Bi2Mo3Te3 (C2/m) / r²SCAN+rVV10 / B0: 33 GPa